Computed values

| crystal | symmetry | system | method | static k value |
|---|---|---|---|---|
| BeCd2ZnS4 | R3m | -1.2% uniaxial strain along [11-20] | DFT-PBEsol | 9.6 |
| Be2HgZnTe4 (beryllium mercury zinc telluride) | Pmm2, No. 25 | - | DFT-PBEsol | 12.5 |